DFT results

The (100) surface plane of orthorhombic Zn$_3$SSe$_2$ (Cmc2$_1$, orthorhombic) (thickness t = 11.7 Å) was studied in PET-OMAD-S+D3(BJ) (machine-learned potential), where its surface energy equals 0.6 J/m2.
The (001) surface of TiCoSi (Pnma) (13.8 Å film) was studied in LDA (remark: doubtful: it includes the strain energy of another functional's geometry), where its surface energy equals 3.1 J/m2.
Within PBEsol, the (001) surface plane of orthorhombic SnCu$_2$Ag (Cmcm, orthorhombic) (thickness t = 8.8 Å) is found to have a surface energy of 0.9 J/m2.
The (010) surface plane of marcasite-type FeP$_2$ (Pnnm, orthorhombic) (thickness t = 16.9 Å) was studied in PW91 (remark: doubtful: it includes the strain energy of another functional's geometry), where its surface energy equals 1.7 J/m2.
Within MS2, the (11-20) surface plane of trigonal In$_3$PAsSb (P3m1, trigonal) (thickness t = 4.3 Å) (remark: doubtful: it includes the strain energy of another functional's geometry) is found to have a surface energy of 0.4 J/m2.
Within PET-OMAD-S (machine-learned potential), Cu2AsBr(11-20) (P3m1, No. 156) (7.1 Å slab) is found to have a surface energy of 0.0 J/m2.
Within PBE, the (100) surface of tetragonal Fe2As (P4/nmm) (7.3 Å film) is found to have a surface energy of 1.3 J/m2.
Within PBE, the (11-20) surface of MnZnTe2 (R3m) (4.3 Å film) (remark: not the ground state; doubtful: it includes the strain energy of another functional's geometry) is found to have a surface energy of 0.3 J/m2.
The (10-10) surface plane of GaN (thickness t = 5.5 Å) was studied in SevenNet-l3i5 (machine-learned potential), where its surface energy equals 1.4 J/m2.
The (10-10) surface plane of trigonal ordered CuIn$_{0.5}$Al$_{0.5}$O$_2$ (P-3m1, trigonal) (thickness t = 13.3 Å) was studied in LDA (remark: doubtful: it includes the strain energy of another functional's geometry), where its surface energy equals 0.6 J/m2.
The (11-20) surface plane of rhombohedral InBNSb (R3m, rhombohedral) (thickness t = 5.4 Å) was studied in LDA (remark: doubtful: it includes the strain energy of another functional's geometry), where its surface energy equals 0.8 J/m2.
The (100) surface of InAlN2 (Pna21) (8.6 Å film) was studied in LDA (remark: doubtful: it includes the strain energy of another functional's geometry), where its surface energy equals 2.0 J/m2.
The (100) surface plane of monoclinic InSc$_2$N$_3$ (C2/m, monoclinic) (thickness t = 9.5 Å) was studied in LDA, where its surface energy equals 2.4 J/m2.
The (010) surface plane of monoclinic NbTaO$_5$ (P2$_1$/m, monoclinic) (thickness t = 9.6 Å) was studied in PBEsol, where its surface energy equals 0.8 J/m2.
Within PBEsol, the (001) surface plane of monoclinic ordered W$_{0.5}$Mo$_{0.5}$ (P2$_1$/m, monoclinic) (thickness t = 15.4 Å) is found to have a surface energy of 3.7 J/m2.
The (100) surface plane of monoclinic ordered Sc$_{0.8}$In$_{0.2}$N (C2/m, monoclinic) (thickness t = 18.4 Å) was studied in PET-OMAD-S (machine-learned potential), where its surface energy equals 3.2 J/m2.